Calculated properties

Formula	Space group	Theory	Remark	Energy of mixing from BaZrO3 and SrZrO3 in the P63/mmc structure [meV/atom]
Ba2SrZr3O9	P63/mmc	HSE06 hybrid DFT	doubtful: the cell and its end members may not have kept one structure	7.898